Computed values

LAK on r²SCAN geometries run on glassy InGaZnO4, O atom (bonded to 2 In, 1 Ga and 1 Zn; to 1 In, 1 Ga and 1 Zn without the defect; 3.63 Å from the defect) at an O vacancy (charge +2; the missing O was bonded to 1 In and 3 Zn; nearest metals Zn at 2.0 Å, In at 2.2 Å, Zn at 2.4 Å, Zn at 2.7 Å and Zn at 3.3 Å) (remark: such values missed their lab check; a learned potential made the glass; includes a lasting rearrangement of the glass) finished: ¹⁷O quadrupole coupling constant (C_Q) = -2.96 MHz
LAK on r²SCAN geometries run on amorphous phase of In-Ga-Zn-O with 2:1:1 cation stoichiometry, O atom (bonded to 4 In; 2.75 Å from the defect) at an O vacancy holding one H (charge -1; as H on metal; the missing O was bonded to 2 In and 2 Zn; nearest metals Zn at 1.5 Å, In at 2.1 Å, In at 2.2 Å, Zn at 2.4 Å and In at 3.4 Å) (remark: such values missed their lab check; a learned potential made the glass; it may ionize in a larger cell; metals trap two of the electrons, and in HSE06 such forms are almost never as stable as charge +1) finished: ¹⁷O quadrupole coupling constant (C_Q) = 1.88 MHz